Simulation summary

1. reaction Mo((CH3)3CN)2(N(CH3)2)2* → Mo((CH3)3CN)2(N(CH3)2)* + N(CH3)2* on Mo(110) precovered with 9.1 O per nm², 1.75 nm² cell: rev-vdW-DF2 (remark: the saddle has no imaginary mode on a rigid slab) Mo-N distance in the transition state (breaking bond) 2.77 Å, net Bader charge on the adsorbate in the transition state -0.38 e, zero-point correction to the forward barrier -0.02 eV
2. amorphous SiO2 surface bearing 4.1 OH groups per nm², reaction [C4H10O3P]* + Mo(CO)6 → [C4H10O3P]Mo(CO)5* + CO at a full inhibitor layer of butylphosphonic acid (bound by BuPO3H2 + OH* → PC4H10O3* + H2O; 3.4 per nm²), 1.45 nm² cell, gas at 10 Pa: transition-state theory on ωB97M-V//r²SCAN+rVV10 (remark: not checked against measurements; an unconfirmed saddle; one patch of a glass that a learned potential made; the slab has a lower form; with estimated vibrations) Arrhenius activation energy of the reaction from the adsorbed state (250 °C) 1.24 eV, log10 of the rate constant of the reaction from the adsorbed state in s⁻¹ (250 °C) 1.0, log10 of the reverse rate constant in s⁻¹ (250 °C) 10.3, log10 of the reaction probability per collision (250 °C) -9.0
3. gas-phase electron-impact dissociative ionization Mo(C2H4)(CO)5 + e⁻ → CO⁺ + Mo(C2H4)(CO)4 + 2e⁻: PBE0-D3(BJ)//ωB97X-D3(BJ) (remark: not checked against measurements) thermochemical threshold energy at 0 K 15.49 eV
4. adlayer of tmeda on Co/Si-terminated CoSi(100), 1.56 nm² cell, tmeda: tetramethylethylenediamine: r²SCAN+rVV10//rev-vdW-DF2 (remark: not checked against measurements; the slab's lower magnetic state isn't used) mean adsorption energy per adsorbate (negative if bound) (0.6 per nm²) -2.31 eV, mean adsorption energy per adsorbate (negative if bound) (1.3 per nm²) -1.92 eV, mean adsorption energy per adsorbate (negative if bound) (2.6 per nm²) -1.62 eV
5. fluorinated (-111) facet of m-HfO2 carrying 18.3 F per square nanometre, ligand transfer F* + BCl3 → Cl* + BFCl2, which hands Cl to a top Hf atom (originally bonded to 5 F and 3 O; already with 1 Cl in place of as many F), 1.31 nm² cell: r²SCAN+rVV10 (remark: not checked against measurements; the starting surface has a lower form; the surface is metastable, as it has a lower form) adsorption energy before reaction (negative if bound) -0.43 eV
6. Ta at the Σ11 (113)[1-10] symmetric tilt grain boundary in fcc Cu, one solute atom per 0.85 nm²: r2SCAN meta-GGA (remark: this method missed its lab check) segregation energy from a substitutional site in bulk Cu (negative if bound) (most stable site) -0.29 eV
7. one N atom replacing one O atom in a-InGaZnO4 at a reduced density of 4.75 g/cm³: HSE06 (relaxed in HSE06) (remark: a learned potential made the glass; not checked against measurements, and a related check on crystals missed) standard deviation over sites of the transition level (+1/-1) 0.19 eV, standard deviation over sites of the transition level (+1/0) 0.44 eV, standard deviation over sites of the transition level (0/-1) 0.27 eV, standard deviation over sites of the transition level above valence band (+1/-1) 0.26 eV, standard deviation over sites of the transition level above valence band (+1/0) 0.45 eV, standard deviation over sites of the transition level above valence band (0/-1) 0.34 eV
8. diamond(111), with one H on each top C atom, etch step (*C)3CH + H2O(g) → (*C)3C(OH) + H2(g) (H2O replacing H), 0.88 nm² cell: transition-state theory on RPBE//r²SCAN+rVV10 (remark: r2SCAN+rVV10 missed its lab check on barriers) log10 of the rate of crossing the barrier in s⁻¹ (from the gas at 1 Torr, per free site, 25 °C) -60.4, log10 of the rate of crossing the barrier in s⁻¹ (from the gas at 1 Torr, per free site, 250 °C) -32.4, log10 of the rate of crossing the barrier in s⁻¹ (from the gas at 1 Torr, per free site, 600 °C) -17.2
9. the reaction Al(CH3)2Cl* + TaI5* → Al(CH3)2ClI* + TaI4* on Al-terminated Al3Ta(110): rev-vdW-DF2 (remark: this method missed its lab check; close to its periodic image, so may depend on the cell's size; further bonds break past the saddle) activation barrier from the separately adsorbed reactants 0.76 eV
10. the first transition state in the aqueous cleavage of the Si-Si bond of Si(OH)3-SiH3 (a cluster model of silicon) by NH2O⁻, 3 further explicit waters, etchant at 1 mol/L, associative path; at this point: Si-O forms: ωB97M-V/SMD//B3LYP-D4 Si-Si Wiberg bond order (bond to the leaving group) 0.87, intrinsic atomic orbital charge on the central Si 1.52 e, intrinsic atomic orbital charge on the leaving Si 0.27 e, Si-O Wiberg bond order (forming bond) 0.26
11. [Zn(C2H3O2)(H2O)5]⁺ in aqueous solution, octahedral, singlet, ligand bound by 1 carboxyl O; ligand, in any protonation state: acetate: ωB97M-V/SMD//B3LYP-D4 with no outer waters Wiberg bond order from Zn to the ligand's carboxyl O 0.15, lowest Wiberg bond order from Zn to water 0.10, highest Wiberg bond order from Zn to water 0.12
12. diamond cubic elemental silicon [Fd-3m, #227], substitutional nitrogen impurity complexed with a lattice vacancy, in its lowest form at each charge: r2SCAN meta-GGA relaxation volume (charge 0) -32.7 Å³, slope of the formation energy with tensile biaxial strain in the (001) plane (charge 0, minimum over orientations) 205 meV/%, slope of the formation energy with tensile biaxial strain in the (001) plane (charge 0, maximum over orientations) 341 meV/%, slope of the formation energy with tensile strain under uniaxial stress along [110] (charge 0, minimum over orientations) 17 meV/%, slope of the formation energy with tensile strain under uniaxial stress along [110] (charge 0, maximum over orientations) 303 meV/%
13. diamond-cubic germanium, substitutional nitrogen impurity, at the measured lattice, charge 0, spin 1/2, about C3v symmetry, nucleus: Ge with 4 Ge at 2.44 to 2.49 Å, 2.49 Å from the atom with the most spin, mean of 6 alike: HSE06 hybrid DFT (remark: probably depends on the cell's size; sensitive to the k-mesh) net spin on the atom (in its Voronoi cell) 0.019 electrons, net s spin on the atom (in its PAW sphere) 0.002 electrons, net p spin on the atom (in its PAW sphere) 0.004 electrons, net d spin on the atom (in its PAW sphere) 0.001 electrons
14. C migration along the N-terminated Rh(111)/TiN(111) coincidence interface, matched at 16:13 surface cells, rotated by 13.9°, TiN strained by -0.4% and -0.4%: RPBE (remark: the same calculation in r2SCAN missed its lab check; an idealized interface) activation energy including any defect formation (along [-101]) 1.13 eV, activation energy including any defect formation (along [1-21]) 1.13 eV, activation energy in the easiest direction minus the bulk's -0.41 eV, activation energy in the easiest direction minus the bulk's, plus the segregation energy -0.58 eV
15. N on O's site in amorphous In-Ga oxide (In:Ga = 3:1), at an O site originally bonded to In at 2.15 Å, In at 2.16 Å, In at 2.17 Å, In at 2.21 Å, Fermi level at the conduction band minimum, against ½N2 and ½O2: HISS (remark: a learned potential made the glass; not checked against measurements, and a related check on crystals missed; a single hole may be bound too weakly; one site in one model) formation energy (charge 0) 5.26 eV
16. amorphous In-Ga-Zn-O (In:Ga:Zn = 4:1:1), Zn atom (bonded to 4 O; 2.68 Å from the defect) at interstitial H (charge -1; as a hydroxyl; nearest metals Ga at 2.5 Å, Zn at 2.7 Å, In at 2.7 Å, Zn at 3.1 Å and In at 3.2 Å): r2SCAN meta-GGA (remark: such values missed their lab check; a learned potential made the glass; it may ionize in a larger cell; metals trap two of the electrons, and in HSE06 such forms are almost never as stable as charge +1) quadrupole coupling C_Q of ⁶⁷Zn -28.7 MHz, field-gradient asymmetry η 0.42
17. W (110), bare, reaction MoF6 → MoF5* + F* at a full inhibitor layer of aniline (bound by aniline → C6H6N* + ½ H2; 2.0 per nm²), 1.48 nm² cell, gas at 10 Pa: transition-state theory on rev-vdW-DF2//r²SCAN+rVV10 (remark: not checked against measurements; an unconfirmed saddle; other bonds change too; with estimated vibrations) log10 of the net rate per site in s⁻¹, ignoring competing reactions (250 °C) 4.2, log10 of the net rate per site in s⁻¹, ignoring competing reactions (400 °C) 4.1, log10 of the net rate per site in s⁻¹, ignoring competing reactions (550 °C) 3.8
18. BF(NH3)⁺ → NH3⁺ + BF (gas phase): ωB97M-V//ωB97X-D3(BJ) (remark: not checked against measurements) dissociation energy at 0 K 2.94 eV
19. α-aluminum(III) oxide [R-3c, #167], fluorine on the oxygen site complexed with an oxygen vacancy, in its lowest form at each charge: HSE06 hybrid DFT (remark: the supercell may bias an open shell's anisotropy; its two charges lie on unlike sites or axes; not checked against measurements) transition level above the valence band top at a hydrostatic volume change of -1.5% (+1/0) 6.812 eV, transition level above the valence band top at a hydrostatic volume change of +1.5% (+1/0) 6.643 eV, transition level above the valence band top at -2% biaxial strain in the (001) plane (+1/0) 6.623 eV, transition level above the valence band top at +2% biaxial strain in the (001) plane (+1/0) 6.553 eV, transition level above the valence band top at -1% strain under uniaxial stress along [100] in the most favourable orientation (+1/0) 6.692 eV, transition level above the valence band top at +1% strain under uniaxial stress along [100] in the most favourable orientation (+1/0) 6.691 eV
20. hydroxylated monoclinic ZrO2(-111) with 4.5 bridging OH nm⁻², reaction [C6H6N]* + Ru(EtCp)2 → EtCp* + [C6H6N]Ru(EtCp)* (Ru(EtCp)2 = bis(ethylcyclopentadienyl)ruthenium) at a full inhibitor layer of aniline (bound by aniline + OH* → C6H6N* + H2O; 2.3 per nm²), 1.33 nm² cell: rev-vdW-DF2//r²SCAN+rVV10 (remark: not checked against measurements; from a constrained structure, not a true saddle) transition-state energy (relative to the separated reactants) 1.20 eV, activation barrier (from the adsorbed state) 2.06 eV
21. an adlayer of atomic B on Ir(211), 1.09 nm² cell: rev-vdW-DF2 work function (23.8 per nm²) 5.05 eV, mean Bader charge per adsorbate (23.8 per nm²) 0.10 e
22. Ru (0001), bare, reaction RuCp2 → C10H9Ru* + H* (by C-H scission; RuCp2 = bis(cyclopentadienyl)ruthenium) at a full inhibitor layer of bis(dimethylamino)dimethylsilane (bound by SiMe2(NMe2)2 → SiC6H17N2* + ½ H2; 1.9 per nm²), less one molecule per cell,, 1.57 nm² cell: optB88-vdW//r²SCAN+rVV10 (remark: not checked against measurements; the top may be a constrained point on the way into the layer) transition-state energy (relative to the separated reactants) -0.46 eV, shift of the transition-state energy by the inhibitor (inhibited less uninhibited surface, each at its best site) 1.10 eV
23. the transition state of the gas-phase protolysis BBr3 + HI → BBr2I + HBr, singlet path: ωB97X-D3(BJ) magnitude of the imaginary frequency 882 cm-1, Br-I distance (additional bond between the two reactants) 3.27 Å, Br-I Mayer bond order (additional bond between the two reactants) 0.13, total Hirshfeld charge on the first reactant's atoms -0.15 e
24. layer of N adatoms on the Si-terminated (10-12) surface of TaSi2, 1.53 nm² cell: r²SCAN+rVV10//rev-vdW-DF2 (remark: not checked against measurements; the surface itself rearranges; at best metastable in rev-vdW-DF2; lies above a mixture of thinner and denser layers in rev-vdW-DF2; may be far too high, as forms that rebuild the surface were set aside) mean formation energy per adsorbate (11.1 per nm², against N2(g)) -0.97 eV, mean formation energy per adsorbate (13.8 per nm², against N2(g)) -0.85 eV